DFT results

CaCr2S4 in P2/m, spins up-up-down by WC -> magnetic moment per atom 0.29 Bohr magnetons per atom
RbKNaP in P63mc by DFT (LDA) -> lowest optical phonon frequency at Γ (imaginary shown as negative) 53.60 cm⁻¹
Ti2Te3 in R-3, +3% biaxial strain in the (10-10) plane by DFT-PBEsol -> atomic volume 24.8 Å^3/atom
Cu2PtMn in P4/mmm by HSE03 -> computed band gap E_g 0.00 eV